Simulation summary

Within HSE, CsRb2KH4 (#65) is found to have a lattice parameter a of 8.555 Å, a unit cell dimension b of 12.07 Å, a unit-cell edge length c of 4.254 Å, a crystallographic density Dx of 2.623 g cm⁻³ and a mean nearest-neighbor separation of 2.965 Å.
Within r²SCAN, In4NP3 (#160) (+3% biaxial strain in the (0001) plane, other dimensions held) is found to have a lowest ω_opt(Γ) (< 0 if imaginary) of 44.47 cm-1.